Simulation summary

r2SCAN predicts that Y3TiGa12 [P4/mmm] has an electrons per atom (filled shells, Ga 4p) of 1.9 and a band centre from the Fermi level (filled shells, Ga 4p) of -3.54 eV. r²SCAN+U predicts that strontium copper osmium oxide (Sr2CuOsO6) [I4/m, no. 87] has a unscreened plasma energy of free electrons of 1.63 eV, a least unscreened plasma energy over polarisations of 1.43 eV, a lowest plasmon of 0.79 eV, a width of clear window above plasmon of 0.23 eV, a sunlight absorbed by an opaque piece of 78 % and a daylight through a 10 nm film of 69 %.